Simulation summary

* orthorhombic Ba2Sn (Pnma, No. 62), (101) surface plane, BaSn termination above Ba, from the bulk band edges: DFT (r2SCAN) ionization potential 2.56 eV
* tetragonal Ba2FInO3 (P4/nmm, No. 129), fluorine-site vacancy (VF): hybrid DFT (HSE06) (remark: further charges may be stable) transition level above valence band (+1/0) 2.72 eV, transition level below conduction band (+1/0) 0.90 eV, transition level above valence band (0/-1) 3.26 eV, transition level below conduction band (0/-1) 0.36 eV